{"compound": "HfAl", "space_group": "Cmcm", "system": "jump of one host Al atom into a neighboring Al vacancy, 4.18 Å jump with fractional vector 1, 0.14, 0.5", "method": "LAK + a wind-force scattering model", "remark": "the same calculation in r2SCAN missed its lab check; another atom leaves its site on the way; its sign is often wrong in transition metals", "electron-wind coefficient K, the wind's effective charge times the resistivity (negative if pushed along the electron flow) (current along the jump) [μΩ cm]": -40}
{"compound": "Ta2Si", "space_group": "I4/mcm", "system": "jump of one host Si atom into a neighboring Si vacancy, 2.53 Å jump with fractional vector 0, 0, 0.5", "method": "LAK + a wind-force scattering model", "remark": "the same calculation in r2SCAN missed its lab check; the calculated sign isn't robust; its sign is often wrong in transition metals", "electron-wind coefficient K, the wind's effective charge times the resistivity (negative if pushed along the electron flow) (current along the jump) [μΩ cm]": 13}
{"compound": "cubic Rh", "space_group": "Fm-3m", "system": "Sn solute–vacancy exchange jump into a neighboring Rh site, d = 2.69 Å, Δ(x, y, z) = (0, 0.5, 0.5) in fractional coordinates", "method": "r2SCAN + a wind-force scattering model", "remark": "this method missed its lab check; its sign is often wrong in transition metals", "electron-wind coefficient K, the wind's effective charge times the resistivity (negative if pushed along the electron flow) (current along the jump) [μΩ cm]": 66}
{"compound": "Mo", "space_group": "Im-3m", "system": "jump of one solute Pt atom into a neighboring Mo vacancy, 2.73 Å jump with fractional vector 0.5, 0.5, 0.5", "method": "LAK + a wind-force scattering model", "remark": "the same calculation in r2SCAN missed its lab check; its sign is often wrong in transition metals", "electron-wind coefficient K, the wind's effective charge times the resistivity (negative if pushed along the electron flow) (current along the jump) [μΩ cm]": -213}
{"compound": "tetragonal Al3Ta", "space_group": "I4/mmm", "system": "hop of a host Al atom into an adjacent Al vacancy, migration path within the Al 4d sublattice of the D022 lattice, length 2.71 Å, fractional vector [-0.5, -0.5, 0]", "method": "PBEsol + a wind-force scattering model", "remark": "the same calculation in r2SCAN missed its lab check; may be far off, as the crystal has few carriers; its sign is often wrong in transition metals", "electron-wind coefficient K, the wind's effective charge times the resistivity (negative if pushed along the electron flow) (current along the jump) [μΩ cm]": -69}
{"compound": "Nb", "space_group": "Im-3m", "system": "jump of one solute Cu atom into a neighboring Nb vacancy, 2.86 Å jump with fractional vector 0.5, 0.5, 0.5", "method": "PBEsol + a wind-force scattering model", "remark": "the same calculation in r2SCAN missed its lab check; its sign is often wrong in transition metals", "electron-wind coefficient K, the wind's effective charge times the resistivity (negative if pushed along the electron flow) (current along the jump) [μΩ cm]": 38}
{"compound": "hexagonal Ru", "space_group": "P63/mmc", "system": "Co solute–vacancy exchange jump into a neighboring Ru site, d = 2.64 Å, Δ(x, y, z) = (0.33, 0.67, 0.5) in fractional coordinates", "method": "r2SCAN + a wind-force scattering model", "remark": "this method missed its lab check; rough, as its electronic state may switch along the path; the functionals differ widely; its sign is often wrong in transition metals", "electron-wind coefficient K, the wind's effective charge times the resistivity (negative if pushed along the electron flow) (current along the jump) [μΩ cm]": 145, "electron-wind coefficient K, the wind's effective charge times the resistivity (negative if pushed along the electron flow) (current along c) [μΩ cm]": 148, "electron-wind coefficient K, the wind's effective charge times the resistivity (negative if pushed along the electron flow) (current across c) [μΩ cm]": 140}
{"compound": "cubic W", "space_group": "Im-3m", "system": "Ta solute–vacancy exchange jump into a neighboring W site, d = 2.74 Å, Δ(x, y, z) = (0.5, 0.5, 0.5) in fractional coordinates", "method": "PBEsol + a wind-force scattering model", "remark": "the same calculation in r2SCAN missed its lab check; its sign is often wrong in transition metals", "electron-wind coefficient K, the wind's effective charge times the resistivity (negative if pushed along the electron flow) (current along the jump) [μΩ cm]": 67}
{"compound": "cubic Ag", "space_group": "Fm-3m", "system": "Co solute–vacancy exchange jump into a neighboring Ag site, d = 2.9 Å, Δ(x, y, z) = (0, 0.5, 0.5) in fractional coordinates", "method": "RPBE + a wind-force scattering model", "remark": "the same calculation in r2SCAN missed its lab check; rough, as its electronic state may switch along the path; the functionals differ widely", "electron-wind coefficient K, the wind's effective charge times the resistivity (negative if pushed along the electron flow) (current along the jump) [μΩ cm]": -154}
{"compound": "hexagonal Al3Y", "space_group": "P63/mmc", "system": "hop of a host Al atom into an adjacent Al vacancy, d = 2.74 Å, Δ(x, y, z) = (-0.43, -0.43, 0) in fractional coordinates", "method": "RPBE + a wind-force scattering model", "remark": "the same calculation in r2SCAN missed its lab check; its sign is often wrong in transition metals", "electron-wind coefficient K, the wind's effective charge times the resistivity (negative if pushed along the electron flow) (current along the jump) [μΩ cm]": -88}
{"compound": "orthorhombic ZrAl", "space_group": "Cmcm", "system": "hop of a host Zr atom into an adjacent Zr vacancy, d = 3.37 Å, Δ(x, y, z) = (1, 0, 0) in fractional coordinates", "method": "PBEsol + a wind-force scattering model", "remark": "the same calculation in r2SCAN missed its lab check; the calculated sign isn't robust; its sign is often wrong in transition metals", "electron-wind coefficient K, the wind's effective charge times the resistivity (negative if pushed along the electron flow) (current along the jump) [μΩ cm]": 2}
{"compound": "Au", "space_group": "Fm-3m", "system": "jump of one solute Sb atom into a neighboring Au vacancy, 2.92 Å jump with fractional vector 0, 0.5, 0.5", "method": "r2SCAN + a wind-force scattering model", "remark": "this method missed its lab check", "electron-wind coefficient K, the wind's effective charge times the resistivity (negative if pushed along the electron flow) (current along the jump) [μΩ cm]": -492}